Simulation summary

Calculations on the lithium tin ruthenium oxide LiSnRuO4 in Imma, No. 74 with r2SCAN yield an energy of formation of -1.60 eV/atom.
With r2SCAN+rVV10, we obtain for C13H10BrNO in P21, No. 4 a distance to the next valence band of 0.00 eV.
With r2SCAN, we obtain for Ge1 La1 Re4 Si1 in Amm2, No. 38 a permittivity at 633 nm (ε1) of 14 and a permittivity at 633 nm (ε2) of 13.
With r2SCAN+rVV10, we obtain for the zinc tin selenide ZnSn2Se4 in C2, No. 5 a nearest neighbours (Zn–Se) of 2.44 Å and a nearest neighbours (Sn–Se) of 2.54 Å.
With r2SCAN, we obtain for intermetallic Sc4CoRh3 in P4/mmm, No. 123 an elastic constant (C11) of 236 GPa, an elastic constant (C12) of 84.0 GPa, an elastic constant (C13) of 92.5 GPa, an elastic constant (C33) of 207 GPa, an elastic constant (C44) of 59.7 GPa and an elastic constant (C66) of 59.8 GPa.
With r2SCAN, we obtain for Fe2Rh6B in Fm-3m a permittivity at 633 nm (ε1) of -18 and a permittivity at 633 nm (ε2) of 42.
With r2SCAN, we obtain for La2Ag6Zn in P-3m1 a shear modulus of 11.6 GPa, a Young's modulus of 33.2 GPa, a Poisson ratio of 0.42, a density of 8.42 g/cm³, a hydrostatic bulk modulus of 72.3 GPa and a universal anisotropy index of 4.2.
Calculations on the cesium cadmium scandium selenide CsCdScSe3 in P21/m, No. 11 with r2SCAN+rVV10 yield an electrons per atom (filled shells, Cs 5p) of 6.0, a band centre from the valence band top (filled shells, Cs 5p) of -8.16 eV, an electrons per atom (filled shells, Cd 4d) of 10, a band centre from the valence band top (filled shells, Cd 4d) of -8.32 eV, an electrons per atom (filled shells, Sc 3d) of 1.6 and an electrons per atom (filled shells, Se 4p) of 5.0.
With r2SCAN, we obtain for the mercury platinum selenide HgPt2Se3 in P-3m1, No. 164 an elastic constant (C11) of 124 GPa, an elastic constant (C12) of 49.4 GPa, an elastic constant (C13) of 39.7 GPa, an elastic constant (C33) of 74.0 GPa, an elastic constant (C44) of 13.5 GPa and an elastic constant (C14) of 4.7 GPa.
Calculations on La3Ga3Ge in Imm2 with r2SCAN yield a resistivity times mean free path along worst axis of 60.4 ×10⁻¹⁶ Ω m² and a spin polarisation of current of 38 %.
With r2SCAN+rVV10, we obtain for the gadolinium yttrium iodide GdYI6 in C2, No. 5 an energy of formation of -1.61 eV/atom.
With r2SCAN+U, we obtain for Cr3 O13 P3 in P21/m, No. 11 a nearest neighbours (P–O) of 1.51 Å and a nearest neighbours (Cr–O) of 1.76 Å.
With r2SCAN shifted to the HSE06 gap, we obtain for rock-salt CdS in Fm-3m a refractive index at long wavelengths of 2.72, an electronic permittivity of 7.40, a refractive index at 589 nm of 2.93, an onset of direct absorption at 1 per μm of 2.80 eV, a computed onset above band gap of 1.57 eV and an onset of direct absorption at 10 per μm of 3.38 eV. Experiment gives CdS (P63mc) an electronic permittivity of 5.26. Experiment gives CdS (greenockite, P63mc) a refractive index of 2.506 (at 589 nm, anisotropic crystal).
With r2SCAN + SOC, we obtain for the yttrium gallium oxide YGaO3 in C2/c, No. 15 a valence spin splitting of 0.00 meV, a valence spin splitting coefficient α of 0.00 eV Å, a conduction spin splitting of 0.00 meV and a conduction spin splitting coefficient α of 0.00 eV Å.
With r2SCAN+U+rVV10, we obtain for C4H20Cl4CoN2O4 in P-1, No. 2 an other spins edge below the valence band top of 0.02 eV and an other spins edge above the conduction band bottom of 1.45 eV.
Calculations on intermetallic MgTaOsAl in F-43m, No. 216 with r2SCAN shifted to the HSE06 gap yield a direct absorption at 589 nm of 48 per μm and an efficiency of an ideal solar cell 0.5 μm thick by direct absorption of 13.9 %.
Calculations on intermetallic Sc4RhGa2Al in R-3m, No. 166 with r2SCAN yield a field gradient Vzz (Al) of -0.45 ×10²¹ V/m², a field gradient's asymmetry (Al) of 0.00, a quadrupole coupling size (Al) of 1.61 MHz and a highest NQR line (Al) of 0.483 MHz.
Calculations on the lanthanum ruthenium germanide La2RuGe in P21/m, No. 11 with r2SCAN yield a nearest neighbours (Ru–Ge) of 2.60 Å and a nearest neighbours (La–Ru) of 2.87 Å.
With r2SCAN, we obtain for Ac2 Cu1 O1 P2 in C2/m, No. 12 a nearest neighbours (P–P) of 2.26 Å, a nearest neighbours (Cu–P) of 2.35 Å and a nearest neighbours (Ac–O) of 2.46 Å.
Calculations on intermetallic BaCa2Zn3 in P4/mmm, No. 123 with r2SCAN yield a width of hyperbolic range of 0.00 eV and a mean interband ε2 from 800 to 2500 nm of 29.
Calculations on UFe2P2 in I4/mmm with r2SCAN yield a field gradient Vzz (Fe) of 1.53 ×10²¹ V/m², a field gradient's asymmetry (Fe) of 0.00, a field gradient Vzz (P) of 6.32 ×10²¹ V/m² and a field gradient's asymmetry (P) of 0.00.
Calculations on the holmium hafnium sulfide Ho2HfS5 in Pnma, No. 62 with HSE06 (remark: 4f levels left out) yield a computed band gap of 2.03 eV.
With r2SCAN, we obtain for As2 Ge1 Hf3 Ru3 in P-62m, No. 189 an electrons per atom (filled shells, Ge 4p) of 2.9, a band centre from the Fermi level (filled shells, Ge 4p) of -4.39 eV, an electrons per atom (filled shells, As 4s) of 1.4, a band centre from the Fermi level (filled shells, As 4s) of -12.99 eV, an electrons per atom (filled shells, As 4p) of 3.6 and a band centre from the Fermi level (filled shells, As 4p) of -5.20 eV.
Calculations on U(PO4)Cl in Cmcm with r2SCAN+U yield an electrons per atom (filled shells, O 2p) of 4.9, a band centre from the valence band top (filled shells, O 2p) of -4.29 eV, an electrons per atom (filled shells, Cl 3p) of 5.4 and a band centre from the valence band top (filled shells, Cl 3p) of -2.16 eV.